Calculated properties

compound	symmetry	case	theory	remark	result
FeSr2O2F2	I4/mmm, no. 139	uniaxial [110] strain of -3.6%	optB88-vdW	-	near-Fermi-level density of states (DOS, window half-width ≈ 0.2 eV) 0.329 states/eV per atom; spin polarization near E_F -73.62 %; largest atomic spin magnetic moment 2.881 μB
L12 Pd3V	-	-	optB88-vdW	not the ground state	near-Fermi-level density of states (DOS, window half-width ≈ 0.2 eV) 1.228 states/eV per atom; mean Fermi velocity ⟨v_F⟩ 2.220 10⁵ m/s; spin polarization near E_F 86.49 %; largest atomic spin magnetic moment 1.382 μB
AgAlBaGe2	I-4m2, no. 119	keeping the BaMgAgGe2 lattice	DFT (LDA)	-	near-Fermi-level density of states (DOS, window half-width ≈ 0.2 eV) 0.441 states/eV per atom
SrAu5	F-43m	-	HSE12s	doubtful	near-Fermi-level density of states (DOS, window half-width ≈ 0.2 eV) 0.311 states/eV per atom
MoSi2-type PdTi2	I4/mmm, no. 139	under biaxial strain of -1.5% in the (110) plane	DFT-PBEsol	-	near-Fermi-level density of states (DOS, window half-width ≈ 0.2 eV) 0.599 states/eV per atom; mean Fermi velocity ⟨v_F⟩ 4.273 10⁵ m/s; energy difference ΔE with respect to the unstrained lattice 5.466 meV per atom; average in-plane stress (tensile positive) -3.978 GPa
NbW2	Cmcm, no. 63	-	DFT (LDA)	-	near-Fermi-level density of states (DOS, window half-width ≈ 0.2 eV) 0.406 states/eV per atom
W2IrCuAl2	F222	-	DFT-HSE06	-	near-Fermi-level density of states (DOS, window half-width ≈ 0.2 eV) 0.280 states/eV per atom
CuInAg	P21/m	on the lattice of CuInSn	HSEsol	-	near-Fermi-level density of states (DOS, window half-width ≈ 0.2 eV) 0.298 states/eV per atom
MoTiC	R-3m, no. 166	keeping the TiNbC lattice	SG4	-	near-Fermi-level density of states (DOS, window half-width ≈ 0.2 eV) 0.906 states/eV per atom
Co2Nb	Immm, no. 71	-	AM05	-	near-Fermi-level density of states (DOS, window half-width ≈ 0.2 eV) 1.377 states/eV per atom; mean Fermi velocity ⟨v_F⟩ 2.394 10⁵ m/s; spin polarization near E_F -40.73 %; largest atomic spin magnetic moment 0.827 μB
CdAuNiSr	R3m, no. 160	under biaxial strain of +1.5% in the (11-20) plane	DFT-PBEsol	-	near-Fermi-level density of states (DOS, window half-width ≈ 0.2 eV) 0.479 states/eV per atom; mean Fermi velocity ⟨v_F⟩ 5.270 10⁵ m/s; energy difference ΔE with respect to the unstrained lattice 2.036 meV per atom; average in-plane stress (tensile positive) 0.997 GPa
ordered W1.5Mo1.5Ru	P-4m2, no. 115	-	DFT-HSE06	-	near-Fermi-level density of states (DOS, window half-width ≈ 0.2 eV) 0.838 states/eV per atom
SnAl4Pt	P4/mmm, no. 123	-	mBEEF	-	near-Fermi-level density of states (DOS, window half-width ≈ 0.2 eV) 0.265 states/eV per atom
Ga5N4Sb	I-4m2	-	optB88-vdW	doubtful	near-Fermi-level density of states (DOS, window half-width ≈ 0.2 eV) 0.199 states/eV per atom
AlCuRh2	P4/mmm, no. 123	-	v2-sregTM	-	near-Fermi-level density of states (DOS, window half-width ≈ 0.2 eV) 0.979 states/eV per atom; mean Fermi velocity ⟨v_F⟩ 2.864 10⁵ m/s
InIr2Mg	P4/mmm, no. 123	-	DFT-HSE06	-	near-Fermi-level density of states (DOS, window half-width ≈ 0.2 eV) 0.218 states/eV per atom; mean Fermi velocity ⟨v_F⟩ 10.44 10⁵ m/s
RhIrMoV	Pmmm, no. 47	-	MS-PBEl	-	near-Fermi-level density of states (DOS, window half-width ≈ 0.2 eV) 0.810 states/eV per atom; mean Fermi velocity ⟨v_F⟩ 5.144 10⁵ m/s
LuCaSeS	R3m, no. 160	-	DFT-PBEsol	-	near-Fermi-level density of states (DOS, window half-width ≈ 0.2 eV) 0.321 states/eV per atom; mean Fermi velocity ⟨v_F⟩ 6.704 10⁵ m/s; G_Hill 49.20 GPa; E_Hill 121.5 GPa; c11 139.2 GPa; c12 35.87 GPa
NbVC	P21/m	-	DFT-PBEsol	-	near-Fermi-level density of states (DOS, window half-width ≈ 0.2 eV) 0.597 states/eV per atom; intraband plasma frequency ω_p (isotropic average) 3.079 eV; direction-averaged resistivity scaling figure of merit (ρ_0λ) 15.88 10⁻¹⁶ Ω m²
Mo5La	P4/mmm, no. 123	-	DFT-r2SCAN	-	near-Fermi-level density of states (DOS, window half-width ≈ 0.2 eV) 0.958 states/eV per atom
LaSr	P-3m1, no. 164	-	LDA (VWN)	-	near-Fermi-level density of states (DOS, window half-width ≈ 0.2 eV) 1.553 states/eV per atom
GaYLaSi	Amm2, no. 38	-	DFT-HSE06	-	near-Fermi-level density of states (DOS, window half-width ≈ 0.2 eV) 0.627 states/eV per atom; mean Fermi velocity ⟨v_F⟩ 3.404 10⁵ m/s; G_Hill 48.85 GPa; E_Hill 119.0 GPa; ν (Hill average) 0.218; longitudinal sound speed in the polycrystalline material 4.999 km/s
SnCoMn2	F-43m, no. 216	-	DFT-HSE06	-	near-Fermi-level density of states (DOS, window half-width ≈ 0.2 eV) 0.317 states/eV per atom
BiNbHf2	P4/mmm, no. 123	keeping the Hf2NbSb lattice	rVV10	-	near-Fermi-level density of states (DOS, window half-width ≈ 0.2 eV) 0.648 states/eV per atom; mean Fermi velocity ⟨v_F⟩ 4.406 10⁵ m/s
NbRb2Cl3F	Immm, no. 71	-	DFT-r2SCAN	-	near-Fermi-level density of states (DOS, window half-width ≈ 0.2 eV) 0.668 states/eV per atom
Pt2Ta5Zr	P-4m2, no. 115	-	DFT-HSE06	-	near-Fermi-level density of states (DOS, window half-width ≈ 0.2 eV) 0.517 states/eV per atom
PdNb2	P4/nmm, no. 129	-	DFT-HSE06	-	near-Fermi-level density of states (DOS, window half-width ≈ 0.2 eV) 0.633 states/eV per atom
HfCu	Pmma	-	DFT-PBEsol	-	near-Fermi-level density of states (DOS, window half-width ≈ 0.2 eV) 1.243 states/eV per atom; mean Fermi velocity ⟨v_F⟩ 2.404 10⁵ m/s; G_Hill 27.73 GPa; E_Hill 77.97 GPa; intraband plasma frequency ω_p (isotropic average) 4.202 eV; direction-averaged resistivity scaling figure of merit (ρ_0λ) 9.577 10⁻¹⁶ Ω m²
Ca4AlAs	P4/mmm	-	DFT-r2SCAN	-	near-Fermi-level density of states (DOS, window half-width ≈ 0.2 eV) 0.389 states/eV per atom
GaScAg	P63/mmc, no. 194	-	DFT-HSE06	-	near-Fermi-level density of states (DOS, window half-width ≈ 0.2 eV) 0.483 states/eV per atom
LaScPt2Zn	I-4m2	+1.5% biaxial strain in the (001) plane	r2SCAN+SOC	-	near-Fermi-level density of states (DOS, window half-width ≈ 0.2 eV) 0.665 states/eV per atom; energy difference ΔE with respect to the unstrained lattice 3.699 meV per atom; average in-plane stress (tensile positive) 1.807 GPa
AlRu3Mo4	P4/mmm, no. 123	-	DFT-PBEsol	-	near-Fermi-level density of states (DOS, window half-width ≈ 0.2 eV) 0.875 states/eV per atom; G_Hill 124.1 GPa; E_Hill 320.6 GPa; c11 497.2 GPa; c12 99.43 GPa; c13 195.3 GPa